DFT results

r²SCAN+rVV10 predicts that the reaction PH3(g) + H* → PH2* + H2(g) (exchange with a surface group; the two bonds swap partners) at a surface Si atom at a step's edge on stepped Si(001)-2x1:H surface, SB steps, no rebonding at the edge (4.73 nm² supercell) has a length of the new P-Si bond in the product of 2.27 Å.
r²SCAN+rVV10 predicts that the reaction PH3(g) → PH2* + H* (dissociative adsorption; PH2 goes to the Si atom and H to the Ge atom) at the two atoms of one dimer (bare Si and bare Ge) on clean (001) surface of silicon with 2×1 periodicity (2.36 nm² supercell) has a length of the new P-Si bond in the product of 2.27 Å and a length of the new H-Ge bond in the product of 1.53 Å.
r²SCAN+rVV10 gives the reaction PH3(g) → PH2* + H* (dissociative adsorption; PH2 goes to the Si atom and H to the C atom) at an atom of a step's edge and the lower terrace's nearest (bare Si and bare C) on H-precovered 4H-SiC(000-1) surface with bilayer steps, bare only where the reaction needs open sites (2.62 nm² supercell) a length of the new P-Si bond in the product of 2.31 Å and a length of the new H-C bond in the product of 1.10 Å.
r²SCAN+rVV10 gives the reaction PH3(g) → PH2* + H* (dissociative adsorption) at the two atoms of one dimer (bare Si and bare Si) on clean Si(001)-(2×1) with one top-layer As neighbour that is not bonded to the reaction site, at the nearest like site (2.36 nm² supercell) a length of the new P-Si bond in the product of 2.27 Å and a length of the new H-Si bond in the product of 1.49 Å.